First-principles data

According to MACE-MPA-0 (machine-learned potential), V2O2Se in I4/mmm has a Voigt–Reuss–Hill shear modulus of 70.87 GPa, an isotropic Young's modulus in the Voigt–Reuss–Hill (VRH) scheme of 183.0 GPa, a C11 of 214.5 GPa, a C12 of 115.2 GPa, a C13 of 83.32 GPa and a C33 of 332.8 GPa.

According to PBE+D3(BJ), Sc2O3 (scandium oxide) in Fdd2 has a density of 4.141 g/cm³, a mean NN distance of 2.063 Å, a unit-cell edge length a of 10.00 Å, a unit-cell parameter b of 14.55 Å, a c-axis lattice parameter of 3.039 Å and an average distance from the Sc site to its 3 nearest neighbors of 2.085 Å. Experimentally, Sc2O3 (cubic, Ia-3) has a density of 3.85 g/cm³.

At the LDA level, a nanosheet of ordered InTe0.5Se0.5 shows a calculated smallest valence-to-conduction band gap at the same k-point of 1.467 eV.

At the r²SCAN+rVV10 level, GaB2As2P in Amm2 shows a heat of formation of 0.27 eV/atom.

At the HSE06@PBE level, a nanosheet of ZrPtS2Se2 (+1.6% in-plane biaxial strain) (remark: doubtful) shows an EA of 5.05 eV.

At the PET-OMat-S (machine-learned potential) level, TaAl5 in R-3c shows a volume of 16.4 Å3/atom.

At the r2SCAN level, ordered CaS0.5Se0.5 in P-6m2 shows a calculated smallest valence-to-conduction band gap at the same k-point of 3.251 eV.

At the PBEsol level, VOSe in Cmmm shows a total magnetic moment per atom of 0.33 Bohr magnetons per atom.

At the MACE-MPA-0 (machine-learned potential) level, Na3SbO4 in I-43m (remark: without LO-TO splitting) shows a highest-frequency Γ mode without LO–TO splitting of 686 cm^-1.

At the PBE level, BaSrHf2O6 in P4/mmm (-2% biaxial strain in the (001) plane) shows an elastic strain energy of 14.73 meV/atom and an average in-plane stress (σxx + σyy)/2 (tensile > 0) of -8.282 GPa.

At the r²SCAN+D3(BJ)-ATM level, wurtzite gallium nitride in P63mc ((0001) in-plane biaxial strain of +1.5%) shows a calculated smallest valence-to-conduction band gap at the same k-point of 2.215 eV. Experiment gives unstrained GaN (2H, P63mc) a band gap of 3.5 eV (2 K, gap at Gamma).

According to rSCAN, MoPAs in Cm (+0.8% strain applied along the [100] axis) has a calculated energy band gap of 0.00 eV.

According to optB88-vdW, Mn2RuPtAs2 in Pmn21 has a DOS near EF (about ±0.4 eV) of 0.533 states/eV per atom, a spin polarization near the Fermi level of -16.73 % and a maximum spin magnetic moment on a single atom of 3.221 Bohr magnetons.

At the HSE06@PBE level, ε-Bi2O3 in Pccn (+1% biaxial strain in the (100) plane) shows a calculated smallest valence-to-conduction band gap at the same k-point of 3.361 eV. As measured, unstrained Bi2O3 (β, tetragonal, P-421c) has a band gap of 2.58 eV.

At the PBE level, Ba2HfZrO6 in P4/mmm (lattice parameters set to Sr2HfZrO6 values) shows a calculated energy band gap of 3.41 eV.

According to PBE, a nanosheet of SnS (tin monosulfide) has a minimum optical phonon frequency ω_min at the Γ point (imaginary modes negative) of 55.86 cm^-1.

According to PBEsol, Mg2Co3Cu3C2 in P-4m2 has a DOS near EF (about ±0.2 eV) of 0.597 states/eV per atom.

At the r2SCAN level, SnGe2Te3 in P4/mmm (at a pressure of 4 GPa) shows a (V − V0)/V0 of -6.792 %.

At the PBEsol level, NbTi3C2Si2 in Pmm2 ((010) in-plane biaxial strain of +1%) (remark: doubtful) shows a min. Si–1NN distance of 2.628 Å and a largest Si–ligand distance in the first coordination shell of 2.992 Å.

At the r²SCAN+D3(BJ) level, Al4N3P in P-6m2 shows an electron band mass of 0.26 m₀.

According to PBE+D3(BJ), SrSe2 in I4/mmm (lattice parameters set to CaSe2 values) (remark: without LO-TO splitting) has a highest-frequency Γ mode without LO–TO splitting of 228 cm^-1.

According to PBEsol, TaWCN in Pmm2 ((001) in-plane biaxial strain of +1%) has a unit-cell edge length a of 2.876 Å, a unit-cell parameter b of 2.950 Å, a c-axis lattice parameter of 5.024 Å, a density of 15.23 g/cm³, a mean NN distance of 2.213 Å and a min. Ta–1NN distance of 2.224 Å.

According to PBEsol, SiO2 in P6222 (+1.5% biaxial strain in the (0001) plane) has an elastic strain energy of 2.675 meV/atom and an average in-plane stress (σxx + σyy)/2 (tensile > 0) of 2.119 GPa.

According to r2SCAN, EuOs4Sb12 in Im-3 has a maximum spin magnetic moment on a single atom of 6.872 Bohr magnetons.